Calculated properties

compound & space group & functional & result \\
\hline
Na3Th2PuN6 & C2/m & r2SCAN & electron mass (at 4° from [101]) 1.9 m_e; electron mass (along b) 2.3 m_e; electron mass (at 6° from [10−1]) 4.6 m_e \\
CeTm₃S₆ & P2₁/m, #11 & r2SCAN & electron mass (along b) 0.45 m_e; electron mass (at 13° from the normal to the ab plane) 0.89 m_e; electron mass (at 13° from a) 1.5 m_e \\